* elemental tantalum (Im-3m): DFT-r2SCAN median-to-maximum ratio of the plasma frequencies along the three principal axes 1, total solar absorptance of a smooth, flat surface 32 %, luminous transmittance in daylight (200 nm film) 0.00 %, −ε′/ε″ (555 nm) 0.00, reflectance at 555 nm 33 %, difference in %R between polarizations (λ = 555 nm) 0 points
* Sr5Al6 (P-6m2): DFT-r2SCAN median-to-maximum ratio of the plasma frequencies along the three principal axes 0.96, total solar absorptance of a smooth, flat surface 44 %, luminous transmittance in daylight (200 nm film) 0.00 %, −ε′/ε″ (555 nm) 0.16, reflectance at 555 nm 52 %, difference in %R between polarizations (λ = 555 nm) 4 points
* Sc3ZrO (Cm): DFT-r2SCAN median-to-maximum ratio of the plasma frequencies along the three principal axes 0.88, total solar absorptance of a smooth, flat surface 47 %, luminous transmittance in daylight (10 nm film) 28 %, −ε′/ε″ (633 nm) 0.00, reflectance at 633 nm 50 %, difference in %R between polarizations (λ = 633 nm) 7 points
* Co9Ge4B2 (I-42m): DFT-r2SCAN median-to-maximum ratio of the plasma frequencies along the three principal axes 0.51, total solar absorptance of a smooth, flat surface 46 %, luminous transmittance in daylight (10 nm film) 25 %, −ε′/ε″ (633 nm) 0.01, reflectance at 633 nm 55 %, difference in %R between polarizations (λ = 633 nm) 12 points
* Pr2Au3Sb (Pmm2): DFT-r2SCAN median-to-maximum ratio of the plasma frequencies along the three principal axes 0.88, total solar absorptance of a smooth, flat surface 48 %, luminous transmittance in daylight (200 nm film) 0.00 %, −ε′/ε″ (555 nm) 0.00, reflectance at 555 nm 47 %, difference in %R between polarizations (λ = 555 nm) 20 points
* Sb8Te3 (R-3m): r²SCAN+rVV10 (remark: only rough, in a semimetal) median-to-maximum ratio of the plasma frequencies along the three principal axes 1
* Hf5Al3N (P63/mcm): DFT-r2SCAN median-to-maximum ratio of the plasma frequencies along the three principal axes 0.56, total solar absorptance of a smooth, flat surface 46 %, luminous transmittance in daylight (10 nm film) 25 %, −ε′/ε″ (633 nm) 0.01, reflectance at 633 nm 57 %, difference in %R between polarizations (λ = 633 nm) 6 points
* BaPt2SnBi (P21/m): DFT-r2SCAN median-to-maximum ratio of the plasma frequencies along the three principal axes 0.90, total solar absorptance of a smooth, flat surface 42 %, luminous transmittance in daylight (10 nm film) 35 %, −ε′/ε″ (633 nm) 0.28, reflectance at 633 nm 57 %, difference in %R between polarizations (λ = 633 nm) 13 points
* MnNi4Zn3 (R-3m): DFT-r2SCAN median-to-maximum ratio of the plasma frequencies along the three principal axes 1, total solar absorptance of a smooth, flat surface 38 %, luminous transmittance in daylight (10 nm film) 30 %, −ε′/ε″ (633 nm) 0.28, reflectance at 633 nm 57 %, difference in %R between polarizations (λ = 633 nm) 6 points
* Sc3IrZn2 (P-3m1): DFT-r2SCAN median-to-maximum ratio of the plasma frequencies along the three principal axes 0.94, total solar absorptance of a smooth, flat surface 46 %, luminous transmittance in daylight (10 nm film) 34 %, −ε′/ε″ (633 nm) 0.21, reflectance at 633 nm 55 %, difference in %R between polarizations (λ = 633 nm) 4 points
* La2IrAu (P21/m): DFT-r2SCAN median-to-maximum ratio of the plasma frequencies along the three principal axes 0.95, total solar absorptance of a smooth, flat surface 47 %, luminous transmittance in daylight (10 nm film) 25 %, −ε′/ε″ (350 nm) 0.232, reflectance at 350 nm 53 %, difference in %R between polarizations (λ = 350 nm) 8 points
* Ca3Ni4As4 (Immm): DFT-r2SCAN median-to-maximum ratio of the plasma frequencies along the three principal axes 0.81, total solar absorptance of a smooth, flat surface 50 %, luminous transmittance in daylight (10 nm film) 41 %, −ε′/ε″ (633 nm) 0.19, reflectance at 633 nm 51 %, difference in %R between polarizations (λ = 633 nm) 23 points